{"formula": "Sc₂Rh₄ZnAl", "sg": "R3̄m, #166", "xc": "GGA-PBEsol", "lowest ω_opt(Γ) (< 0 if imaginary) [cm-1]": 114.4}